DFT results

[r²SCAN] KAsO2 [Pbcm]: C44 = 28.0 GPa, C55 = 7.6 GPa, C66 = 6.6 GPa
[r2SCAN+rVV10] C10H30N4NiO6 [P-1]: C11 = 34.8 GPa, C12 = 9.5 GPa, C13 = 6.4 GPa, C22 = 23.4 GPa, C23 = 11.2 GPa, C33 = 27.1 GPa
[r²SCAN] BaIr4Sn6 [I-42m]: C11 = 225 GPa, C12 = 58.4 GPa, C13 = 73.1 GPa, C33 = 254 GPa, C44 = 68.7 GPa, C66 = 13.3 GPa
[r²SCAN] Sr7Ir4O19 [P-1]: C45 = -1.7 GPa, C46 = 0.3 GPa, C56 = 2.5 GPa
[r²SCAN] ZrNi2Ga3 [P6/mmm]: C11 = 249 GPa, C12 = 99.6 GPa, C13 = 96.2 GPa, C33 = 308 GPa, C44 = 95.1 GPa
[r2SCAN+rVV10] C24H27N3O8SZn [P1]: C45 = 0.6 GPa, C46 = 1.5 GPa, C56 = 1.7 GPa
[r²SCAN] NdMn2Ge2 [I4/mmm]: C11 = 159 GPa, C12 = 42.1 GPa, C13 = 49.1 GPa, C33 = 144 GPa, C44 = 58.3 GPa, C66 = 54.6 GPa
[r²SCAN] SrCa2SbO6 [P1]: C45 = -2.8 GPa, C46 = -7.4 GPa, C56 = -2.5 GPa
[r²SCAN] silver selenide (Ag2Se) [Pnma]: C44 = 20.3 GPa, C55 = 14.2 GPa, C66 = 13.4 GPa
[r²SCAN] Sr3CaPtO6 [R-3c]: C11 = 182 GPa, C12 = 73.9 GPa, C13 = 67.2 GPa, C33 = 239 GPa, C44 = 67.4 GPa, C14 = 7.7 GPa
[r²SCAN] CaAl2SiO6 [Cc]: C46 = 11.9 GPa
[r²SCAN] FeNi4 [Immm]: C11 = 381 GPa, C12 = 171 GPa, C13 = 84.8 GPa, C22 = 301 GPa, C23 = 172 GPa, C33 = 368 GPa
[r²SCAN] Y5AuIn4 [P4/mmm]: C11 = 87.6 GPa, C12 = 50.4 GPa, C13 = 59.7 GPa, C33 = 82.3 GPa, C44 = 45.6 GPa, C66 = 42.7 GPa
[r²SCAN] Pd4In [C2/m] (remark: elastically unstable): C46 = -47.6 GPa
[r²SCAN] BOYS (Sr3Y(BO3)3) [R-3]: C15 = 10.5 GPa
[r²SCAN] CaLaGa3S7 [P2_1]: C44 = 29.5 GPa, C55 = 20.3 GPa, C66 = 13.5 GPa, C15 = 0.6 GPa, C25 = 3.3 GPa, C35 = 1.0 GPa
[r2SCAN+U] MgMn2GaO6 [P1]: C11 = 350 GPa, C12 = 157 GPa, C13 = 127 GPa, C22 = 333 GPa, C23 = 117 GPa, C33 = 314 GPa
[r²SCAN] ordered CaMg0.75Zn0.25 [P4/mmm]: C11 = 42.8 GPa, C12 = 17.7 GPa, C13 = 25.3 GPa, C33 = 33.5 GPa, C44 = 31.0 GPa, C66 = 22.5 GPa
[r2SCAN+U] chromium antimonate (CrSbO4) [I-4m2]: C11 = 420 GPa, C12 = 52.1 GPa, C13 = 87.1 GPa, C33 = 237 GPa, C44 = 54.2 GPa, C66 = 53.9 GPa
[r²SCAN] Sc6PdIn5 [Cmmm]: C44 = 52.8 GPa, C55 = 55.2 GPa, C66 = 30.0 GPa
[r2SCAN+U] La2NiGaO6 [C2/m]: C11 = 299 GPa, C12 = 107 GPa, C13 = 115 GPa, C22 = 306 GPa, C23 = 99.9 GPa, C33 = 255 GPa
[r2SCAN+rVV10] B2TeO5 [C2/c]: C46 = 4.4 GPa
[r²SCAN] ordered Ba2.5Ca0.5Mg2 [P4/mmm]: C11 = 23.3 GPa, C12 = 10.3 GPa, C13 = 12.0 GPa, C33 = 21.0 GPa, C44 = 15.9 GPa, C66 = 15.0 GPa
[r²SCAN] LaPd6Al [P4/mmm]: C11 = 170 GPa, C12 = 120 GPa, C13 = 121 GPa, C33 = 184 GPa, C44 = 54.6 GPa, C66 = 46.9 GPa
[r²SCAN] LaPtO3 [Pbcm]: C11 = 150 GPa, C12 = 72.6 GPa, C13 = 96.0 GPa, C22 = 159 GPa, C23 = 88.0 GPa, C33 = 286 GPa
[r²SCAN] ZrNb5C6 [C2/m]: C46 = 36.4 GPa
[r²SCAN] TlRhF4 [C2/c]: C44 = 49.2 GPa, C55 = 23.9 GPa, C66 = 26.5 GPa, C15 = 12.9 GPa, C25 = -4.6 GPa, C35 = -9.7 GPa
[r²SCAN] Ba2PdPt3Al4 [P-4m2]: C11 = 124 GPa, C12 = 66.0 GPa, C13 = 71.9 GPa, C33 = 100 GPa, C44 = 33.5 GPa, C66 = 5.5 GPa
[r2SCAN+rVV10] Pt2IrSe6 [C2/m]: C46 = 19.4 GPa
[r²SCAN] cubic iron germanide: C11 = 186 GPa, C12 = 65.9 GPa, C44 = 70.5 GPa
[r²SCAN] TiPt5Al [P4/mmm]: C11 = 339 GPa, C12 = 174 GPa, C13 = 162 GPa, C33 = 288 GPa, C44 = 117 GPa, C66 = 137 GPa
[r²SCAN] Ni5AuAl4 [P4/mmm]: C11 = 221 GPa, C12 = 156 GPa, C13 = 161 GPa, C33 = 214 GPa, C44 = 122 GPa, C66 = 118 GPa